Simulation summary

Q: What does PET-OMAD-S (machine-learned potential) give for LaAuAl₃Ga₃ in P4mm, tetragonal?
A: The formation energy is -0.37 eV/atom.

Q: What does DFT-PBEsol give for a (010) slab of hafnium germanate in Cmmm, orthorhombic (9.9 Å thin film)?
A: The ionization energy is 7.01 eV.

Q: What does TPSS give for a neutral Ga-on-Al antisite (site 3 of 3) in GaAl5As6 in Pmm2 (24-atom cell)?
A: The calculated widest gap near the Fermi level is 1.463 eV and the calculated gap between filled and empty levels is 1.463 eV.

Task: estimate the HLE17 result for BaMgAsF in P4/nmm.
Answer: calculated widest gap near the Fermi level 2.220 eV and calculated gap between filled and empty levels 2.220 eV

Task: estimate the DFT-PBEsol result for Pd₄Ge₄Se₃S in P1, triclinic.
Answer: formation energy -0.47 eV/atom

Task: estimate the DFT-r2SCAN result for a (110) slab of RbScO₂ in I4̄2d, tetragonal (10.5 Å thin film).
Answer: ionization energy 4.48 eV

Q: What does optPBE-vdW give for Si₃GeSn₂ in P3m1, trigonal?
A: The density of states within about 0.4 eV of the Fermi level is 0.186 states/eV per atom.

Task: estimate the DFT-r2SCAN result for a (001) slab of LaIrAl₂ in Cmcm, orthorhombic (11.0 Å thin film).
Answer: density of states within about 0.2 eV of the Fermi level 0.567 states/eV per atom

Task: estimate the DFT-r2SCAN result for neutral V_Ge (site 4 of 12) in ordered Sn₀.₁₂₅Ge₀.₇₅Si₀.₁₂₅ in Cm, monoclinic (32-atom host supercell).
Answer: density of states within about 0.4 eV of the Fermi level 0.135 states/eV per atom

Q: What does PET-OMat-S (machine-learned potential) give for Y₃NiIn₅ in P6̄2m, hexagonal?
A: The bulk modulus is 64 GPa.

Task: estimate the DFT-r2SCAN result for Ti₄O₅ in I4/m, tetragonal.
Answer: density of states within about 0.4 eV of the Fermi level 0.480 states/eV per atom

Task: estimate the DFT-HSE06 result for neutral Rh_Au in Nb₆RhAu in Pm3̄, cubic (32-atom cell, chemical potentials of the pure elements) (remark: doubtful: it includes the strain energy of another functional's geometry).
Answer: formation energy -1.03 eV